With r2SCAN+rVV10, we obtain for the (0001) surface of TbAl2Si2 (space group P-3m1) a vacuum work function of 4.24 eV.
Calculations on tetragonal hafnium zirconium antimonide HfZrSb (001) (space group I4/mmm) with r²SCAN yield a vacuum work function of 3.20 eV.
Calculations on L21 Ni2VAl (331) (spin-unpolarized) with r²SCAN yield a vacuum work function of 4.66 eV.
Calculations on monoclinic Zr-Mn compound Zr6Mn7 (001) (space group C2/m) with r2SCAN+rVV10 yield a vacuum work function of 3.55 eV.
Calculations on cubic zirconium mercury oxide Zr3HgO (111) (space group Pm-3m) with GGA-PBEsol yield a vacuum work function of 4.22 eV.
With r2SCAN+rVV10, we obtain for cubic lanthanum bismuth oxide La3BiO (111) (space group Pm-3m) a vacuum work function of 3.23 eV.
Calculations on the (001) surface of Hf4ZrN6 (space group Cmcm) with r²SCAN yield a vacuum work function of 3.74 eV.
Calculations on trigonal scandium titanium nitride ScTi2N3 (01-12) (space group P-3m1) with r²SCAN yield a vacuum work function of 2.48 eV.
With r²SCAN, we obtain for the (001) surface of Li2CoGa8 (space group P4/mmm) (no spin) a vacuum work function of 4.44 eV.
Calculations on orthorhombic Y5SbSe4 (105) (space group Immm) with r²SCAN yield a vacuum work function of 2.92 eV.
Calculations on monoclinic calcium indium germanide Ca4In3Ge4 (20-1) (space group C2/m) with r2SCAN+rVV10 yield a vacuum work function of 4.05 eV.
With r²SCAN, we obtain for tetragonal niobium zinc silicide Nb4ZnSi (111) (space group P4/mcc) a vacuum work function of 3.95 eV.
With r²SCAN, we obtain for orthorhombic yttrium tantalum nitride YTaN2 (010) (space group Pnma) a vacuum work function of 3.48 eV.
With r²SCAN, we obtain for orthorhombic Er-Pt-Tl compound Er5Pt2Tl4 (100) (space group Pbam) a vacuum work function of 3.57 eV.
Calculations on orthorhombic strontium iridium arsenide SrIrAs2 (111) (space group Cmcm) with r²SCAN yield a vacuum work function of 3.98 eV.
Calculations on the (10-12) surface of CaCuSb (space group P63/mmc) with r²SCAN yield a vacuum work function of 3.46 eV.
With r2SCAN+rVV10, we obtain for orthorhombic rubidium platinum antimonide Rb2PtSb (100) (space group Cmcm) a vacuum work function of 1.22 eV.
Calculations on the (20-21) surface of NiAs-type ScTe (space group P63/mmc) with r2SCAN+rVV10 yield a vacuum work function of 3.20 eV.
With r²SCAN, we obtain for the (112) surface of Sc2CoGa8 (space group P4/mmm) (no spin) a vacuum work function of 4.20 eV.
Calculations on tetragonal V-Mo-Mn compound V4MoMn (101) (space group P4/mmm) with r²SCAN yield a vacuum work function of 3.63 eV.
Calculations on orthorhombic Er-Cd compound ErCd4 (100) (space group Imma) with r²SCAN yield a vacuum work function of 3.92 eV.
With r2SCAN+D4, we obtain for the (001) surface of Nb2Te (space group P4/nmm) a vacuum work function of 3.88 eV.
With r²SCAN, we obtain for A15 V3Ge (210) (space group Pm-3n) a vacuum work function of 4.22 eV.
With r²SCAN, we obtain for orthorhombic Sr-Mg-Pd compound SrMg4Pd (012) (space group Pmma) a vacuum work function of 3.29 eV.
With r2SCAN+rVV10, we obtain for triclinic Ta-Ni compound Ta3Ni7 (01-1) (space group P-1) (spin-unpolarized) a vacuum work function of 4.73 eV.
With r²SCAN, we obtain for tetragonal Fe-Co compound Fe5Co (116) (space group P4/mmm) a vacuum work function of 4.11 eV.
With r2SCAN+rVV10, we obtain for tetragonal tungsten silicide W2Si (101) (space group I4/mcm) a vacuum work function of 4.40 eV.
With r²SCAN, we obtain for rhombohedral La4SiO2 (0001) (space group R-3m) a vacuum work function of 3.42 eV.
With r²SCAN, we obtain for tetragonal Fe-Co compound FeCo4 (121) (space group I4/m) a vacuum work function of 4.87 eV.
With r2SCAN+rVV10, we obtain for orthorhombic Pd-Sn-Bi compound Pd2SnBi (011) (space group Pmmn) a vacuum work function of 4.49 eV.
With r²SCAN, we obtain for monoclinic Ca-Rh compound Ca4Rh3 (11-1) (space group C2/c) a vacuum work function of 2.69 eV.
Calculations on orthorhombic manganese palladium germanide MnPd3Ge2 (110) (space group Pnma) with r²SCAN yield a vacuum work function of 4.45 eV.